Computed values

PtS2Se4Zr2 in P3m1 by HSE03 -> calculated lowest direct band-gap energy E_dir 1.064 eV
Cl6Mo in P-31m by HSE06+D3(BJ) -> calculated lowest direct band-gap energy E_dir 1.819 eV
Hg2Pb3S4Te in R3m by r2SCAN (remark: doubtful: the gap is so narrow that the bands may be crossed or inverted) -> calculated lowest direct band-gap energy E_dir 0.650 eV
F (fluorine) in Cmce by r2SCANh -> calculated lowest direct band-gap energy E_dir 5.074 eV